Calculated properties

1. cubic perovskite RbPbCl3 (Pm-3m): PBEsol formation enthalpy -1.5 eV per atom
2. MgH2 (Pnma): TPSSh calculated E_g (direct) 4.450 eV
3. SnGe3Te4 (Pmmm), at 0.5 GPa: r2SCAN mean atomic volume 28 Å3/atom
4. NiMgAs (F4̄3m, #216), on the lattice of NiZnAs: PBEsol+DMFT highest long-lived on-site d-electron moment in the paramagnetic (PM) phase 0.059 μB, largest instantaneous d-electron local moment 0.900 μB, quasiparticle mass enhancement 1/Z 1.188